crystal  method  result
Ag(100)|NiO|NiO|NiO at −1.2% strain  Ours   (PBE)  φ 4.18 eV; energy of ordering 119 meV; in-plane stress of the film -0.0707 N/m; work of separation 1.07 J/m2
Ag(100)|MgO|NiO|NiO at −1.5% strain  VASP (PBE+U)  φ 3.56 eV; energy of ordering 55.3 meV; work of separation 0.336 J/m2